We ran LAK on r²SCAN geometries on an O atom (bonded to 1 In, 1 Ga and 1 Zn; 3.93 Å from the defect) at interstitial H (charge +1; as a hydroxyl; nearest metals Ga at 2.2 Å, Zn at 2.3 Å, Zn at 2.4 Å, In at 3.1 Å and Ga at 3.1 Å) in InGaZnO4 in a low-density amorphous state at 4.75 g/cm³ (remark: such values missed their lab check; a learned potential made the glass; includes a lasting rearrangement of the glass) and found that its quadrupole coupling C_Q of ¹⁷O is 4.02 MHz.